- Sc5BSe4 (I4/m): r2SCAN imaginary part of the dielectric constant due to interband transitions at 0.5 eV 13, imaginary part of the dielectric constant due to interband transitions at 0.75 eV 3.0, imaginary part of the dielectric constant due to interband transitions at 1 eV 2.7, imaginary part of the dielectric constant due to interband transitions at 1.25 eV 2.2, imaginary part of the dielectric constant due to interband transitions at 1.5 eV 4.8, imaginary part of the dielectric constant due to interband transitions at 2 eV 7.4